First-principles data

| Crystal | Space group | Theory | Bulk elastic modulus [GPa] |
|---|---|---|---|
| Ni3Cd2In | P6/mmm | r2SCAN | 110 |